DFT results

CdHgTe2, Zn substituting for Hg in a sheet, 1 in 8; r2SCAN; ionization potential 5.8 eV
ordered Sc$_{0.125}$Ga$_{0.125}$Al$_{0.75}$N (Pm, #6), neutral antisite Ga on the Al sublattice (Ga$_\text{Al}$) (site 2 of 6), 32-atom supercell; r2SCAN; mean outward shift of the defect site's first shell of neighbours 0.047 Å; largest shift of a host atom 0.051 Å